According to HSE06-D3(BJ)//r2SCAN+rVV10, HfCl4 adsorbed on a full inhibitor layer of acetylacetone (enol) (bound by Hacac + OH* → C5H7O2* + H2O; 3.6 per nm²) on a-Al2O3 with a surface OH coverage of 7.2 per nm² (1.11 nm² cell) (remark: not checked against measurements; one patch of a glass that a learned potential made; the slab has a lower form) has a non-dissociative adsorption energy (negative if bound) of -1.69 eV.
At the optB88-vdW//r2SCAN+rVV10 level, Mo(CO)6 adsorbed on 4H-SiC(0001):H (one Si–H bond per topmost Si) (0.98 nm² cell) (remark: not checked against measurements; on the hexagonally stacked one of this polytype's two terraces) shows a non-dissociative adsorption energy (negative if bound) of -0.40 eV.
At the optB88-vdW//r2SCAN+rVV10 level, (cyclopentadienyl)trimethoxohafnium adsorbed on a full inhibitor layer of (dimethylamino)trimethylsilane (bound by SiMe3(NMe2) → SiC5H14N* + ½ H2; 1.9 per nm²), less one molecule per cell, on clean ruthenium (0001) surface (1.57 nm² cell) (remark: not checked against measurements) shows a non-dissociative adsorption energy (negative if bound) of -2.07 eV.
According to rev-vdW-DF2//r2SCAN+rVV10, dicarbonyl(methylcyclopentadienyl)(nitrosyl)molybdenum adsorbed on a full inhibitor layer of acetylacetone (enol) (bound by Hacac → C5H7O2* + ½ H2; 2.7 per nm²) on clean tungsten (110) surface (1.48 nm² cell) (remark: not checked against measurements) has a non-dissociative adsorption energy (negative if bound) of -0.50 eV.
At the r2SCAN+rVV10 level, tetrakis(ethylmethylamido)hafnium adsorbed on a full inhibitor layer of bis(dimethylamino)dimethylsilane (bound by SiMe2(NMe2)2 + H* → SiC4H12N* + C2H7N; 1.7 per nm²) on amorphous HfO2 with 6.7 OH per nm² (1.19 nm² cell) (remark: not checked against measurements; one patch of a glass that a learned potential made) shows a non-dissociative adsorption energy (negative if bound) of -1.03 eV.
At the optB88-vdW//r2SCAN+rVV10 level, H2 adsorbed on O-Ru(CO)3(tmm·H)* on amorphous TiO2 (4.1 OH nm⁻²) formed by chemisorption of Ru(tmm)(CO)3 at a surface O-H site (1.46 nm² cell) (remark: not checked against measurements; one patch of a glass that a learned potential made) shows a non-dissociative adsorption energy (negative if bound) of -0.10 eV.
At the rev-vdW-DF2//r2SCAN+rVV10 level, HfCl4 adsorbed on a full inhibitor layer of butylamine (bound by BuNH2 → C4H11N*; 1.7 per nm²), less one molecule per cell, on a-Si3N4 with 4.3 NH2/nm² and 4.3 NH/nm² (1.16 nm² cell) (remark: not checked against measurements; one patch of a glass that a learned potential made; the slab has a lower form) shows a non-dissociative adsorption energy (negative if bound) of -2.43 eV.
According to rev-vdW-DF2//r2SCAN+rVV10, bis(cyclopentadienyl)dihydridomolybdenum adsorbed on AlN(0001) with θ(NH2) = 0.75 and θ(NH3) = 0.25 per top-layer Al atom (1.00 nm² cell) (remark: not checked against measurements; the polar slab has an unscreened field) has a non-dissociative adsorption energy (negative if bound) of -0.60 eV.
At the optB88-vdW//r2SCAN+rVV10 level, RuO4 adsorbed on a full inhibitor layer of methanethiol (bound by MeSH → CH3S* + ½ H2; 6.1 per nm²), less one molecule per cell, on clean copper (111) surface (1.48 nm² cell) (remark: not checked against measurements; the inhibitors move aside, over an unknown barrier) shows a non-dissociative adsorption energy (negative if bound) of -2.39 eV.
According to HSE06-D3(BJ)//r2SCAN+rVV10, tetrakis(dimethylamido)molybdenum adsorbed on a full inhibitor layer of acetic acid (bound by AcOH + OH* → C2H3O2* + H2O; 3.4 per nm²) on amorphous SiO2 with 4.1 OH per nm² (1.45 nm² cell) (remark: not checked against measurements; one patch of a glass that a learned potential made; the slab has a lower form) has a non-dissociative adsorption energy (negative if bound) of -0.50 eV.
At the r2SCAN+rVV10 level, MoCl5 adsorbed on a full inhibitor layer of tris(dimethylamino)(methyl)silane (bound by SiMe(NMe2)3 → SiC5H15N2* + C2H6N*; 1.3 per nm²) on clean molybdenum (110) surface (1.54 nm² cell) (remark: not checked against measurements; the adsorbed precursor is ionized, so this holds only at about one per cell) shows a non-dissociative adsorption energy (negative if bound) of -2.36 eV.
At the r2SCAN+rVV10 level, tetrakis(dimethylamido)hafnium adsorbed on a full inhibitor layer of trimethoxy(propyl)silane (bound by Si(nPr)(OMe)3 + H* → SiC5H13O2* + CH4O; 1.6 per nm²) on a-Ta2O5 with a surface OH coverage of 4.7 per nm² (1.27 nm² cell) (remark: not checked against measurements; one patch of a glass that a learned potential made; the slab has a lower form) shows a non-dissociative adsorption energy (negative if bound) of -0.90 eV.
At the optB88-vdW//r2SCAN+rVV10 level, tricarbonyl(trimethylenemethane)ruthenium adsorbed on a full inhibitor layer of bis(dimethylamino)dimethylsilane (bound by SiMe2(NMe2)2 → SiC6H17N2* + ½ H2; 0.7 per nm²) on clean cobalt (0001) surface (1.47 nm² cell) (remark: not checked against measurements) shows a non-dissociative adsorption energy (negative if bound) of -1.90 eV.
According to HSE06-D3(BJ)//r2SCAN+rVV10, H2 adsorbed on amorphous WO3 with 4.1 OH per nm² (a model of tungsten's native oxide), carrying the product of O-H* + Ru(EtCp)2 → O-Ru(EtCp)* + EtCpH (1.46 nm² cell) (remark: not checked against measurements; one patch of a glass that a learned potential made) has a non-dissociative adsorption energy (negative if bound) of -0.46 eV.
At the rev-vdW-DF2//r2SCAN+rVV10 level, tricarbonyl(trimethylenemethane)ruthenium adsorbed on a full inhibitor layer of butanethiol (bound by BuSH + OH* → C4H9S* + H2O; 5.6 per nm²) on Cu2O(100) with 5.6 bridging OH/nm² (model of native copper oxide) (1.43 nm² cell) (remark: not checked against measurements) shows a non-dissociative adsorption energy (negative if bound) of -0.32 eV.
At the optB88-vdW//r2SCAN+rVV10 level, Mo(C6H6)2 adsorbed on clean platinum (111) surface (1.07 nm² cell) (remark: not checked against measurements; crowded by its periodic images; its electronic state is in doubt; the adsorbed molecule has a nearly broken bond) shows a non-dissociative adsorption energy (negative if bound) of -2.83 eV.
According to RPBE//r2SCAN+rVV10, HfCl4 adsorbed on bare C54-TiSi2(001) (1.57 nm² cell) (remark: not checked against measurements; the slab has a lower form) has a non-dissociative adsorption energy (negative if bound) of -1.71 eV.
At the rev-vdW-DF2//r2SCAN+rVV10 level, isopropanol adsorbed on bare (100) face of TiN (1.16 nm² cell) (remark: not checked against measurements; its electronic state is in doubt) shows a non-dissociative adsorption energy (negative if bound) of -0.82 eV.
According to r2SCAN+rVV10, bis(cyclopentadienyl)dimethylhafnium adsorbed on hydroxylated m-ZrO2(-111) surface (4.5 bridging OH/nm²) (1.33 nm² cell) (remark: not checked against measurements; includes a rearrangement of the surface) has a non-dissociative adsorption energy (negative if bound) of -1.08 eV.
According to rev-vdW-DF2//r2SCAN+rVV10, GeCl4 adsorbed on Si(100)-2×1:H, with a single H on every dimer atom (1.18 nm² cell) (remark: not checked against measurements) has a non-dissociative adsorption energy (negative if bound) of -0.32 eV.
According to r2SCAN+rVV10, bis(cyclopentadienyl)ruthenium adsorbed on wurtzite CoO(0001) with 5.7 bridging OH per nm² (a model of cobalt's native oxide) (1.40 nm² cell) (remark: not checked against measurements) has a non-dissociative adsorption energy (negative if bound) of -0.76 eV.